DFT results

| crystal | symmetry | system | functional | calculated band gap [eV] |
|---|---|---|---|---|
| CaCuGa6 | P4/mmm, No. 123 | - | HSE06 | 0.0 |
| PbCd3S4 | Cm, No. 8 | +2% biaxial strain in the (100) plane | PBEsol | 1.2 |
| Ti3NbC2N2 | P4mm, No. 99 | on the lattice of Ti3VC2N2 | HSE06 | 0.0 |
| Ru5Ni | P4/mmm, No. 123 | on the lattice of Fe5Ni | PBEsol | 0.0 |
| SrPdAl3 | I4mm, No. 107 | - | HISS | 0.0 |
| ScAlB4 | P6/mmm, No. 191 | 1 + 1 superlattice | LDA | 0.0 |
| KVBr4Cl2 | I-4m2, No. 119 | - | PBEsol+DMFT | 0.5 |
| Mg3La3Zn2Al | P-62m, No. 189 | - | HSE06 | 0.0 |